First-principles data

According to HSE06, Ru_In in zinc-blende InP [F-43m, cubic] has a luminescence band width at 300 K for capture of a hole by the defect with charge 0 of 0.27 eV.
At the DD-RSH-CAM level, Au_Hf in o-HfO2 [Pca2_1, orthorhombic] shows a full width at half maximum of the emission band at 300 K for electron capture at charge -1 of 0.85 eV.